{"formula": "dissociation of SiBrCH3* into SiCH3* and Br* on the Si-terminated TiSi(210) surface (lattice parameters b < c < a)", "xc": "optB88-vdW//rev-vdW-DF2", "remark": "the same calculation in rev-vdW-DF2 missed its lab check", "forward activation barrier from the adsorbed reactant [eV]": 0.18}
{"formula": "amorphous oxide with a metal composition of In:Ga:Zn = 4:1:1", "case": "O atom (bonded to 2 Ga and 1 Zn; 2.54 Å from the defect) at an O vacancy holding one H (charge -1; as H on metal; the missing O was bonded to 2 In and 2 Ga; nearest metals Ga at 1.8 Å, Ga at 2.2 Å, In at 2.3 Å, In at 2.3 Å and Ga at 3.4 Å)", "xc": "DFT (r2SCAN)", "remark": "such values missed their lab check; a learned potential made the glass; the structure isn't a minimum in HSE06; it may ionize in a larger cell; metals trap two of the electrons, and in HSE06 such forms are almost never as stable as charge +1", "¹⁷O quadrupole coupling constant (C_Q) [MHz]": 3.61, "asymmetry parameter η of the electric field gradient tensor": 0.71}
{"formula": "OH-terminated 4H-SiC(0001) (one OH per surface Si atom)", "case": "reaction O-H* + Ru(EtCp)2 → O-Ru(EtCp)* + EtCpH (Ru(EtCp)2 = bis(ethylcyclopentadienyl)ruthenium), surface cell area 0.98 nm²", "xc": "r2SCAN+rVV10", "remark": "this method missed its lab check on barriers; a higher saddle may lie on the way; crowded by its periodic images; on the hexagonally stacked one of this polytype's two terraces; the saddle covers only part of the step", "ETS − EIS, with the adsorbed state as initial state (IS) [eV]": 2.78, "ETS relative to the separated reactants [eV]": 1.98}
{"formula": "CHCHCC adsorbate on a Si/Ti-terminated (131) slab of C54-type TiSi2 (bulk axes a < b < c)", "xc": "r2SCAN+rVV10//rev-vdW-DF2", "remark": "the same calculation in rev-vdW-DF2 missed its lab check", "E_f (vs. CH4(g), H2(g)) [eV]": 5.01}
{"formula": "amorphous oxide with a metal composition of In:Ga:Zn = 1:3:2", "case": "Ga atom (bonded to 4 O; 3.25 Å from the defect) at an O vacancy (charge +2; the missing O was bonded to 2 In and 1 Ga; nearest metals Ga at 2.0 Å, Ga at 2.4 Å, In at 2.4 Å, In at 3.0 Å and Ga at 3.0 Å)", "xc": "HSE06 on r2SCAN geometries", "remark": "such values missed their lab check; a learned potential made the glass; includes a lasting rearrangement of the glass", "⁷¹Ga quadrupole coupling constant (C_Q) [MHz]": 27.5}
{"formula": "one W atom on free-standing monolayer 1H-MoSe2 with two neighbouring empty Se columns", "xc": "r2SCAN+rVV10", "remark": "this method missed its lab check", "energy at the top of the pass-through barrier, relative to the atom far from the sheet [eV]": -5.60, "E_f of the penetration transition state (μ_W = bulk W) [eV]": 2.75, "relative energy of the pass-through transition state (zero: adatom on pristine sheet) [eV]": -4.02}
{"formula": "free-standing (010) slab of polar orthorhombic (Pca21) ZrO2 with 2 cation layers", "case": "bulk P along [001], H2O surface density of 2 per 27 Å² on each of the two faces", "xc": "r2SCAN on r2SCAN+rVV10 geometries", "remark": "the same calculation in r2SCAN+rVV10 missed its lab check", "surface energy (mean of both faces, relative to the crystal and free H2O at 0 K) [J/m²]": -0.1}
{"formula": "diamond-cubic germanium", "sg": "Fd-3m, #227", "case": "hafnium interstitial defect, at the global minimum of its migration energy profile", "xc": "hybrid DFT (HSE06)", "remark": "the same calculation in r2SCAN missed its lab check", "relaxation volume for q = +2, EF at the VBM [Å3]": 22.7, "relaxation volume in charge state +2 with the Fermi level at the conduction band minimum [Å3]": 38.9}
{"formula": "initially clean amorphous InGaZnO4 with 1.7 O atoms per nm² each replaced by 2 Br", "case": "removal of one surface atom as ZnBr2(g), 1.16 nm² supercell", "xc": "RPBE//r2SCAN+rVV10", "remark": "not checked against measurements; an upper bound; one patch of a glass that a learned potential made", "minimum removal energy over the sites sampled, any ligands coming from the surface [eV]": 1.42}
{"formula": "α-SiO2(0001) (quartz) with 9.7 geminal Si–OH groups per nm²", "case": "C atom (bonded to 3 H and Al; one of 3 alike) of intact adsorbed AlMe3, 0.70 nm⁻² coverage", "xc": "r2SCAN ΔSCF on r2SCAN+rVV10 geometries", "remark": "not checked against measurements", "C 1s core-electron binding energy shift (ΔCEBE) relative to C attached to 3 H and Al in an isolated Al(CH3)3 molecule [eV]": -1.16, "initial-state shift ΔE_init(C 1s) relative to C bonded to 3 H and Al in a free AlMe3 molecule [eV]": -0.34, "final-state (screening) part of the C 1s shift (relative to C bonded to 3 H and Al in gaseous AlMe3) [eV]": -0.82}
{"formula": "bare Mo(110) surface", "case": "reaction Mo(PhEt)2 → C16H19Mo* + H* (by C-H scission; Mo(PhEt)2 = bis(ethylbenzene)molybdenum) at a full inhibitor layer of butylphosphonic acid (bound by BuPO3H2 → PC4H10O3* + ½ H2; 5.9 per nm²), 1.54 nm² slab cell, gas phase at 10 Pa", "xc": "transition-state theory on optB88-vdW//r2SCAN+rVV10", "remark": "not checked against measurements; from a constrained structure, not a true saddle; the final products' energy is unknown; the inhibitors move aside, over an unknown barrier; with estimated vibrations", "log10 of the site-normalised net rate (s⁻¹) at 150 °C, parallel reactions not considered": -126.5, "log10 of the site-normalised net rate (s⁻¹) at 250 °C, parallel reactions not considered": -102.7, "log10 of the site-normalised net rate (s⁻¹) at 350 °C, parallel reactions not considered": -86.5}
{"formula": "isolated neutral Sn–Bi atom pair", "case": "lowest-energy state found, separate α and β spatial orbitals", "xc": "scalar-relativistic Hartree-Fock", "remark": "unlike r2SCAN's", "Nα − Nβ at R = 0.6 Å": 5, "Nα − Nβ at R = 0.9 Å": 3}